DFT results

TiSi2 [Fddd, #70], structure type C54, axis convention c > a > b, tensile axis [100], other σ_ij = 0 | DFT (PBEsol) (remark: the same calculation in r2SCAN missed its lab check) | ideal tensile strength (first peak of the true stress) 24.0 GPa
gas-phase reaction Ir(CH2CHCH2)(CO)3 → Ir(CO)3 + CH2CHCH2 | ωB97M-V//PBE0-D3(BJ) (remark: not checked against measurements) | reaction enthalpy at 298 K 273.9 kJ/mol
r-TiO2 (rutile phase), (110) film at -1% biaxial strain, space group Imma, the ideal rutile cell's axes a ≤ b | r2SCAN+rVV10 (remark: not checked against measurements) | lattice constant a 4.572 Å | lattice constant b 4.572 Å | lattice constant c 2.921 Å | volume per formula unit 30.53 Å³ | largest deviation of a cell angle from 90° 0.9 degrees
bare bixbyite In2O3(111), surface In atom (bonded to 5 O, and to O of the adsorbate; 0.9 Å below the adsorbate-free surface's top heavy atom; one of 2 alike) beside reacted acetylacetone (enol) (split into C5H7O2 (on In) and H (on O)), coverage 0.56 per nm² | HSE06 ΔSCF on r2SCAN+rVV10 geometries (remark: its calibration, in a metal, may not carry over; other products may be lower) | core-level In 3d5/2 binding energy (from the vacuum level of the adsorbate-free surface, calibrated to one measured line) 449.53 eV